Within HSE06-D3(BJ)//r2SCAN+rVV10, the reaction O-H* + Si2H6 → O-SiH3* + SiH4 (first ligand exchange) on hydroxylated α-cristobalite SiO2(101) with 4.9 single silanols per nm² (1.63 nm² cell) (remark: r2SCAN+rVV10 missed its lab check on barriers; a lower path may exist) is found to have a transition-state energy relative to the adsorbed state of 1.76 eV, an apparent activation energy (TS relative to the separated reactants) of 1.33 eV, a reverse barrier from the adsorbed products of 2.59 eV and a maximum uphill energy along the full pathway through desorption, from any state to any later one of 1.76 eV.
The reaction SiF4(g) → SiF3* + F* (dissociative adsorption) at two neighbouring rebonded atoms at a step's foot (bare Si and bare Si) on stepped Si(001)-(2×1) with rebonded SB steps, H-terminated except at the reaction site (4.73 nm² cell) was studied in r2SCAN+rVV10 (remark: this method missed its lab check on barriers), where its transition-state energy relative to the adsorbed state equals 0.04 eV, its apparent activation energy (TS relative to the separated reactants) equals 0.18 eV, its reverse barrier equals 2.28 eV and its E_a,overall (largest energy increase from any state to a later one) equals 0.18 eV.